When interstitial Na in Bi4Si3O12 [I-43d] is calculated with r²SCAN, against HSE06's band edges, the donor ionization energy ΔE_D from the conduction band edge is 1.18 eV and the depth of the defect's deepest level from the nearer band edge is 1.18 eV.
When H at an interstitial site (H(i)) in PbZrI6 (lead zirconium iodide) [P-31c] is calculated with r²SCAN+rVV10, against HSE06's band edges, the donor ionization energy ΔE_D from the conduction band edge is 1.14 eV, the acceptor ionization energy ΔE_A from the valence band edge is 1.44 eV and the depth of the defect's deepest level from the nearer band edge is 1.14 eV.
We ran r²SCAN+rVV10, against HSE06's band edges on H at an interstitial site (H(i)) in Al5C3N [P6_3/mmc] and found that its donor ionization energy ΔE_D from the conduction band edge is 0.66 eV, its acceptor ionization energy ΔE_A from the valence band edge is 1.65 eV, its depth of the defect's deepest level from the nearer band edge is 0.66 eV and its H⁺ interstitial formation energy at the valence band edge is -0.09 eV.
We ran r²SCAN, against HSE06's band edges on O-site N (N(O)) in BiGaWO6 (bismuth gallium tungsten oxide) [P31c] and found that its donor ionization energy ΔE_D from the conduction band edge is 2.37 eV, its dopant acceptor ionisation energy from the valence-band edge is 0.93 eV and its depth of the defect's deepest level from the nearer band edge is 0.93 eV.
We ran r²SCAN+rVV10, against HSE06's band edges on H at an interstitial site (H(i)) in orthorhombic germanium selenide and found that its donor ionization energy ΔE_D from the conduction band edge is 0.49 eV, its acceptor ionization energy ΔE_A from the valence band edge is 0.87 eV, its depth of the defect's deepest level from the nearer band edge is 0.49 eV and its H⁺ interstitial formation energy at the valence band edge is 0.70 eV.
We ran r²SCAN+rVV10, against HSE06's band edges on interstitial H in Se2S [C2] (remark: relaxed again to a b axis 14% shorter than its try's) and found that its donor ionization energy ΔE_D from the conduction band edge is 1.17 eV, its acceptor ionization energy ΔE_A from the valence band edge is 0.88 eV, its depth of the defect's deepest level from the nearer band edge is 0.88 eV and its H⁺ interstitial formation energy at the valence band edge is 0.78 eV.
We ran r²SCAN, against HSE06's band edges on H at an interstitial site (H(i)) in ZnMo3S4 (zinc molybdenum sulfide) [P1] and found that its donor ionization energy ΔE_D from the conduction band edge is 0.54 eV, its acceptor ionization energy ΔE_A from the valence band edge is 1.10 eV, its depth of the defect's deepest level from the nearer band edge is 0.54 eV and its H⁺ interstitial formation energy at the valence band edge is 0.58 eV.
We ran r²SCAN, against HSE06's band edges on S-site P (P(S)) in monoclinic gallium(III) sulfide and found that its donor ionization energy ΔE_D from the conduction band edge is 2.02 eV, its acceptor ionization energy ΔE_A from the valence band edge is 1.93 eV, its depth of the defect's deepest level from the nearer band edge is 1.01 eV, its peak position of the acceptor luminescence band is 1.53 eV and its classical energy barrier to non-radiative capture at the defect is 1.47 eV.